Calculated properties

TiCr2 (Fd-3m, No. 227), isolated As impurity by r2SCAN meta-GGA → Cr-site substitutional solution enthalpy of As -1.47 eV, E_sol(As_Cr) at the solubility limit 1.48 eV, relaxation volume of As on the Cr site 2.2 Å³